Computed values

Q: What does DFT (PBEsol) give for Ag2Li2TiS4 (I-42m)?
A: The ΔE_f is -0.90 eV per atom.

Q: What does WC give for CrPt₅ (P4/mmm)?
A: The ΔE_f is -0.11 eV per atom.

Q: What does MACE-MPA-0+D3(BJ) (machine-learned potential) give for CdMg₂O₄Zn (Pm)?
A: The ΔE_f is -2.08 eV per atom.

Task: estimate the PET-OMat-S (machine-learned potential) result for AlCFe₂Pd (P4/mmm).
Answer: ΔE_f -0.10 eV per atom